Cs2LiYSb2 (P42/nmc, No. 137) was studied in HSE06, where its computed least direct gap equals 2.09 eV.
Within r²SCAN, SrLaMgRuO6 (P21/m) is found to have a density of 6.08 g/cm³, an energy above competing phases of -24 meV/atom and a cohesive energy of 5.77 eV/atom.